According to r²SCAN, an In atom (neighbours O at 2.12, 2.14, 2.16, 2.19, 2.27 and 2.34 Å; nearest metal Zn at 2.89 Å; 4.63 Å from the defect) at an O vacancy with one H 3.0 Å away (charge 0; as H on metal; the missing O was bonded to 1 In, 1 Ga and 1 Zn; the metals nearest to the vacant site are Zn at 1.7 Å, In at 2.1 Å, Ga at 2.5 Å, Zn at 3.2 Å and Zn at 3.5 Å) in amorphous InGaZnO4 generated with a cooling rate of 270 K/ps (remark: not checked against measurements; a learned potential made the glass; this method's Ga and In couplings were 30 to 70% too small in two measured radicals; the isotropic part lacks core polarization; this form is never the stable one in HSE06) has an isotropic ¹¹⁵In hyperfine coupling of 56.6 MHz, a principal ¹¹⁵In hyperfine value (smallest in size) of 56.0 MHz, a principal ¹¹⁵In hyperfine value (middle in size) of 56.3 MHz and a principal ¹¹⁵In hyperfine value (largest in size) of 57.5 MHz.
According to HSE06 on r2SCAN geometries, an In atom (neighbours O at 2.06, 2.12, 2.13 and 2.31 Å; nearest metal Ga at 3.11 Å; 2.02 Å from the defect) with the most spin in its sphere at an O vacancy (charge +1; the missing O was bonded to 1 In and 2 Ga; nearest metals Ga at 2.0 Å, In at 2.0 Å, Ga at 2.5 Å, Ga at 3.0 Å and Ga at 3.4 Å) in amorphous In-Ga-O with In:Ga = 1:2 (remark: not checked against measurements; a learned potential made the glass; this method's Ga and In couplings were 30 to 70% too small in two measured radicals; the isotropic part lacks core polarization; this form is never the stable one in HSE06) has an isotropic ¹¹⁵In hyperfine coupling of 3535 MHz, a principal ¹¹⁵In hyperfine value (smallest in size) of 3444 MHz, a principal ¹¹⁵In hyperfine value (middle in size) of 3450 MHz and a principal ¹¹⁵In hyperfine value (largest in size) of 3711 MHz.